YGaN$_{2}$ (No. 10), fixed ScGaN$_{2}$ cell / r2SCAN / mean nearest-neighbour distance 2.114 angstrom / average Y-site bond length (6 nearest neighbors) 2.250 angstrom
In$_{7}$N$_{2}$P$_{4}$As (No. 160), uniaxial strain ∥ [11$\bar{2}$0]: -2.25%, transverse dimensions constant / r2SCAN / mean nearest-neighbour distance 2.380 angstrom / shortest P–X distance (X in the first shell) 2.483 angstrom / distance from phosphorus to the furthest atom in its first coordination sphere 2.538 angstrom
Pd$_{9}$InSb$_{2}$ (No. 164), under +4.5% shear between [0001] and [1$\bar{1}$00] / r2SCAN / mean nearest-neighbour distance 2.798 angstrom / shortest Sb–X distance (X in the first shell) 2.786 angstrom / distance from antimony to the furthest atom in its first coordination sphere 2.951 angstrom
MoP (P-6m2), +3.6% shear strain between [11-20] and [0001] / r2SCAN / mean nearest-neighbour distance 2.417 angstrom / shortest Mo–X distance (X in the first shell) 2.417 angstrom / distance from molybdenum to the furthest atom in its first coordination sphere 2.492 angstrom
PbCdSTe (Cm), on the lattice of PbGeSTe / PBEsol / mean nearest-neighbour distance 2.889 angstrom / d$_{avg}$ (Cd site to first-shell neighbours) 2.855 angstrom
In$_{3}$GaPSb$_{3}$ (No. 6), under +1.5% shear between [001] and [010] / r2SCAN / mean nearest-neighbour distance 2.631 angstrom / shortest P–X distance (X in the first shell) 2.451 angstrom / distance from phosphorus to the furthest atom in its first coordination sphere 2.672 angstrom
CsRb$_{2}$MnO$_{4}$ (No. 82), fixed CsRb$_{2}$ReO$_{4}$ cell / HSE06 / mean nearest-neighbour distance 2.159 angstrom / average Mn-site bond length (4 nearest neighbors) 1.684 angstrom
SrMg$_{2}$Zr$_{2}$O$_{7}$ (No. 44), fixed SrMg$_{2}$Ti$_{2}$O$_{7}$ cell / r2SCAN / mean nearest-neighbour distance 2.047 angstrom / average Zr-site bond length (5 nearest neighbors) 2.000 angstrom
In$_{4}$NAs$_{3}$ (No. 156), fixed In$_{4}$NP$_{3}$ cell / r2SCAN / mean nearest-neighbour distance 2.404 angstrom / average As-site bond length (4 nearest neighbors) 2.531 angstrom
YScO$_{4}$ (No. 8), under biaxial strain of +2% in the (010) plane, other dimensions fixed / r2SCAN / mean nearest-neighbour distance 1.947 angstrom / shortest Y–X distance (X in the first shell) 2.239 angstrom / distance from yttrium to the furthest atom in its first coordination sphere 2.409 angstrom
Ag$_{3}$Pd (No. 139), fixed Ag$_{3}$Cu cell / r2SCAN / mean nearest-neighbour distance 2.819 angstrom / average Pd-site bond length (12 nearest neighbors) 2.822 angstrom
ordered ScSb$_{0.2}$P$_{0.8}$ (No. 71), fixed Y$_{5}$SbP$_{4}$ cell / r2SCAN / mean nearest-neighbour distance 2.808 angstrom / average Sc-site bond length (6 nearest neighbors) 2.899 angstrom